| compound | case | functional | remark | result |
|---|---|---|---|---|
| amorphous InGaZnO4 (cooled at 270 K/ps) | O atom (bonded to 1 In, 1 Ga and 2 Zn; 3.21 Å from the defect) at interstitial H (charge -1; as H on metal; nearest metals Ga at 1.5 Å, Zn at 2.5 Å, In at 2.6 Å, Zn at 2.9 Å and In at 3.3 Å) | r²SCAN | not checked against measurements; a learned potential made the glass; usually not the lowest form at this charge; without the cell's charged background, about 0.2 eV higher per unit of positive charge; with the core hole its sign may differ | initial-state O 1s binding-energy shift (relative to its element's mean in the defect-free film) 0.33 eV; initial-state O 1s binding-energy shift (relative to the same atom without the defect) 0.12 eV |
| amorphous oxide of Ga and Zn in the atomic ratio 1:2 | O atom (neighbours Zn at 1.93 Å (which has 4 O), Zn at 1.95 Å (4 O), Zn at 2.00 Å (4 O), Zn at 2.13 Å (4 O)), defect-free quenched configuration #1 | r²SCAN | not checked against measurements; a learned potential made the glass | initial-state O 1s binding-energy shift (relative to its element's mean in the defect-free film) 0.11 eV |
| amorphous oxide of In and Zn in the atomic ratio 1:3 | O atom (bonded to 1 In and 3 Zn; 3.34 Å from the defect) at an O vacancy (charge 0; the missing O was bonded to 3 In and 1 Zn; nearest metals In at 2.0 Å, In at 2.0 Å, In at 2.7 Å, Zn at 2.7 Å and Zn at 2.9 Å) | r²SCAN | not checked against measurements; a learned potential made the glass; it may ionize in a larger cell; with the core hole its sign may differ | initial-state O 1s binding-energy shift (relative to its element's mean in the defect-free film) -0.01 eV; initial-state O 1s binding-energy shift (relative to the same atom without the defect) 0.01 eV |